Computed values

HfIrRhSn (space group I-4m2), Zr substituting for Hf, 1 in 8
functional: r2SCAN meta-GGA
substitution energy: 0.0 eV

K₂MgH₄Cr₂O₁₀ (space group P-1), bromine at the oxygen position (Br_O) (site 3 of 5), 1/20 substitution
functional: GGA-PBEsol
substitution energy: 2.5 eV

Ta2Nb2CrC5 (space group R-3m), Ti substituting for Ta, 1 in 8
functional: SevenNet-0 (machine-learned potential)
substitution energy: -0.8 eV

PtIn₅ (space group Fmmm), zinc at the indium position (Zn_In) (site 2 of 3), 1/20 substitution
functional: r2SCAN meta-GGA
substitution energy: 0.3 eV

Cu₃AsS₄ (space group P-43m), molybdenum at the arsenic position (Mo_As), 1/4 substitution
functional: optPBE-vdW
substitution energy: -1.5 eV

Cs2KRhF6 (space group Fm-3m), Rb substitutional on K, 1 in every 4 substituted
functional: r2SCAN+D3(BJ)-ATM
substitution energy: 0.3 eV

In₆Ga₂As₅Sb₃ (space group Pm), germanium at the antimony position (Ge_Sb) (next to 1 Ga and 3 In), 1/6 substitution
functional: r2SCAN meta-GGA
substitution energy: 0.7 eV

YbNi₂B₂C (space group I4/mmm), phosphorus at the carbon position (P_C), 1/5 substitution
functional: OFR2
remark: doubtful: it includes the strain energy of another functional's geometry
substitution energy: 1.1 eV